Relaxed structures from a DFT study of MoF5 adsorbed on Si-terminated Mo3Si(110) precovered with 17.7 Si per nm²

They can include metastable forms and reference structures, such as a clean host or a free molecule. Learned potentials proposed many of the starting structures, and made any amorphous part.

A slab (F5Mo49Si48), relaxed in rev-vdW-DF2 with the first 32 atoms held:
102
Lattice="11.9807 0 0 -3.9936 11.2955 0 0 0 25" pbc="T T F"
Si 5.99 0 6
Si 9.984 1.412 6
Si 1.997 2.824 6
Si 5.99 4.236 6
Si -1.997 5.648 6
Si 1.997 7.06 6
Si 5.99 8.472 6
Si -1.997 9.884 6
Mo 0.499 0.706 6.865
Mo 3.494 0.706 6.865
Mo -0.499 3.53 6.865
Mo 8.486 3.53 6.865
Mo 4.493 6.354 6.865
Mo 7.488 6.354 6.865
Mo 0.499 9.178 6.865
Mo 3.494 9.178 6.865
Mo 7.987 0.706 7.729
Mo 5.99 2.118 7.729
Mo 3.994 3.53 7.729
Mo 1.997 4.942 7.729
Mo 0 6.354 7.729
Mo -1.997 7.766 7.729
Mo 7.987 9.178 7.729
Mo 5.99 10.589 7.729
Mo 1.498 2.118 8.594
Mo 10.483 2.118 8.594
Mo 6.489 4.942 8.594
Mo 9.485 4.942 8.594
Mo 2.496 7.766 8.594
Mo 5.491 7.766 8.594
Mo -1.498 10.589 8.594
Mo 1.498 10.589 8.594
Si 0.001 4.229 9.44
Si 0.004 0.003 9.458
Si 3.976 1.389 9.457
Si 7.982 2.833 9.467
Si 4.003 5.663 9.471
Si 7.969 7.038 9.458
Si 0.003 8.471 9.454
Si 3.974 9.841 9.468
Mo 6.529 0.737 10.306
Mo 9.444 0.653 10.281
Mo 5.465 3.473 10.285
Mo 2.551 3.585 10.288
Mo 1.486 6.303 10.302
Mo -1.467 6.41 10.31
Mo -2.554 9.132 10.271
Mo 6.513 9.213 10.313
Mo -0.025 2.106 11.14
Mo 9.974 3.53 11.124
Mo 1.963 0.687 11.206
Mo 7.988 4.936 11.186
Mo 5.974 6.318 11.166
Mo 1.97 9.134 11.181
Mo -0.004 10.565 11.171
Mo 3.98 7.698 11.269
Mo 4.41 2.013 12.099
Mo 0.422 4.828 12.089
Mo 8.435 7.699 12.141
Mo 4.425 10.479 12.114
Mo -0.441 7.771 12.188
Mo 7.553 2.189 12.271
Mo 3.567 4.976 12.331
Mo 7.521 10.685 12.268
Si -1.985 9.715 12.615
Si 6.069 0.107 12.74
Si 9.912 1.306 12.677
Si 1.979 2.932 12.651
Si 5.908 4.123 12.713
Si -1.974 5.702 12.687
Si 6.081 8.533 12.72
Si 1.867 6.894 12.767
Si 3.231 0.43 13.54
Si 7.159 6.073 13.52
Si 3.271 8.893 13.534
Si 0.717 9.607 13.49
Si 0.634 1.116 13.635
Si -0.765 3.158 13.574
Si 8.907 3.665 13.737
Si 4.821 6.669 13.777
Si 3.68 3.118 14.339
Si 5.938 10.511 14.332
Si 8.029 0.607 14.371
Si 5.851 2.154 14.445
Si -3.399 9.79 14.48
Si 2.735 5.524 14.729
Si 0.523 4.706 14.811
Si -1.292 6.345 14.839
Si 8.36 7.491 15.029
Si 6.859 4.27 15.132
Si -0.166 8.336 15.237
Si 2.194 7.83 15.308
Si 1.9 11.206 15.326
Si 1.55 2.455 15.446
Si 6.099 8.35 15.366
Si -1.312 10.567 15.579
F 3.395 5.042 16.318
F 5.997 5.223 16.306
Mo 4.434 6.894 16.397
F 2.818 8.314 16.87
F 5.635 8.653 17.032
F 4.565 6.516 18.249

A slab (F5Mo49Si48), relaxed in rev-vdW-DF2 with the first 32 atoms held:
102
Lattice="11.9807 0 0 -3.9936 11.2955 0 0 0 25" pbc="T T F"
Si 5.99 0 6
Si 9.984 1.412 6
Si 1.997 2.824 6
Si 5.99 4.236 6
Si -1.997 5.648 6
Si 1.997 7.06 6
Si 5.99 8.472 6
Si -1.997 9.884 6
Mo 0.499 0.706 6.865
Mo 3.494 0.706 6.865
Mo -0.499 3.53 6.865
Mo 8.486 3.53 6.865
Mo 4.493 6.354 6.865
Mo 7.488 6.354 6.865
Mo 0.499 9.178 6.865
Mo 3.494 9.178 6.865
Mo 7.987 0.706 7.729
Mo 5.99 2.118 7.729
Mo 3.994 3.53 7.729
Mo 1.997 4.942 7.729
Mo 0 6.354 7.729
Mo -1.997 7.766 7.729
Mo 7.987 9.178 7.729
Mo 5.99 10.589 7.729
Mo 1.498 2.118 8.594
Mo 10.483 2.118 8.594
Mo 6.489 4.942 8.594
Mo 9.485 4.942 8.594
Mo 2.496 7.766 8.594
Mo 5.491 7.766 8.594
Mo -1.498 10.589 8.594
Mo 1.498 10.589 8.594
Si 7.986 2.822 9.442
Si -0.009 4.219 9.445
Si 7.969 7.034 9.43
Si 0.001 0 9.464
Si 3.97 1.376 9.47
Si 4.006 5.653 9.454
Si 0 8.492 9.465
Si 3.98 9.857 9.456
Mo 6.518 0.738 10.318
Mo 9.452 0.659 10.29
Mo 5.44 3.458 10.275
Mo 2.548 3.583 10.302
Mo 1.463 6.293 10.272
Mo -1.46 6.419 10.304
Mo -2.531 9.144 10.291
Mo 6.516 9.208 10.321
Mo -0.013 2.116 11.147
Mo 7.97 4.89 11.148
Mo 1.956 0.696 11.216
Mo 9.976 3.524 11.152
Mo 5.958 6.324 11.193
Mo 3.965 7.706 11.186
Mo 1.964 9.162 11.18
Mo -0.032 10.575 11.242
Mo 8.39 7.621 12.024
Mo 0.45 4.841 12.11
Mo 4.441 10.465 12.097
Mo 4.424 2.045 12.163
Mo 7.522 10.674 12.242
Mo 7.572 2.153 12.268
Mo 3.553 5.009 12.319
Mo -0.469 7.801 12.251
Si 5.933 4.138 12.624
Si 1.87 6.941 12.63
Si 9.939 1.279 12.709
Si 1.985 2.931 12.692
Si -1.925 5.706 12.663
Si 6.086 8.511 12.732
Si 6.074 0.089 12.754
Si -2.139 9.645 12.75
Si 3.3 8.877 13.486
Si 3.156 0.464 13.566
Si -0.836 3.2 13.605
Si 7.492 5.844 13.553
Si 0.625 9.662 13.551
Si 0.59 1.153 13.679
Si 8.805 3.775 13.691
Si 4.738 6.735 13.775
Si 8.141 0.51 14.354
Si 6.011 2.203 14.409
Si 3.734 3.216 14.358
Si 6.081 10.441 14.398
Si 2.419 5.428 14.588
Si 8.466 7.841 14.611
Si -1.431 6.596 14.824
Si -3.116 10.294 14.847
Si 0.253 4.697 15.009
Si 5.893 4.652 15.051
Si 2.147 7.763 15.166
Si 1.929 11.256 15.298
Si 1.644 2.527 15.427
Si 6.263 8.243 15.391
Si -0.101 8.405 15.4
Si -0.63 10.83 15.775
F 3.171 5.267 16.254
Mo 4.89 6.512 16.399
F 6.597 5.023 16.6
F 3.128 7.867 16.568
F 6.437 7.966 17.118
F 4.63 6.317 18.267
